formula  symmetry  theory  result
CaTiN2  P4/nmm  r2SCAN  electron density of states mass 1.1 m_e; effective density of conduction states at 300 K 3e+19 per cm³; distance to the next conduction band 1.74 eV; hole mass 0.58 m_e; hole density of states mass 1.2 m_e; effective density of valence states at 300 K 3.4e+19 per cm³
Ca3Si  Pnma  r2SCAN  interband ε2 (0.5 eV) 26; interband ε2 (0.75 eV) 21; interband ε2 (1 eV) 15; interband ε2 (1.25 eV) 12; interband ε2 (1.5 eV) 18; interband ε2 (2 eV) 20